Calculated properties

Ba5Bi2O2 (C2/m, monoclinic) by HSE06 → a 14.29 Å, b-axis length 5.628 Å, c 8.132 Å, ρ 5.984 g/cm3, average nearest-neighbor distance 2.752 Å, β angle of the conventional unit cell 105.3 °